When O_N–Si_B in h-boron nitride (P6_3/mmc) (at the measured lattice, charge -1, spin 1/2, about C1 symmetry, nucleus: B with 3 N at 1.43 to 1.46 Å, 2.69 Å from the atom with the most spin) is calculated with HSE06 (remark: this charge is never the stable one), the ¹¹B quadrupolar coupling constant CQ is 3.71 MHz, the nuclear quadrupole coupling asymmetry η is 0.10, the atomic spin population (Voronoi partitioning) is 0.008 electrons, the s contribution to the site's PAW-sphere spin magnetisation is 0.002 electrons and the integrated p spin density inside the atomic PAW sphere is 0.004 electrons.

When B_C–B_Si in zinc-blende silicon carbide (3C polytype, charge +1, spin 1/2, about Cs symmetry, nucleus: B with 3 C at 1.64 Å, part of the defect, 2.51 Å from the atom with the most spin) is calculated with HSE06 (remark: probably depends on the cell's size), the ¹¹B quadrupolar coupling constant CQ is 3.90 MHz, the nuclear quadrupole coupling asymmetry η is 0.04, the atomic spin population (Voronoi partitioning) is 0.003 electrons and the integrated p spin density inside the atomic PAW sphere is 0.003 electrons.